First-principles data

Formula  Space group  Theory  Result
Nb3Mn2Pd  I41/amd  DFT (r2SCAN)  density 8.38 g/cm3; decomposition energy (negative if stable) 163 meV atom⁻¹; energy of cohesion 5.00 eV/atom; Fermi-level density of states 0.79 per eV per atom
RuTeS  R3̄  r2SCAN+rVV10  density 7.82 g/cm3; decomposition energy (negative if stable) 143 meV atom⁻¹; energy of cohesion 4.53 eV/atom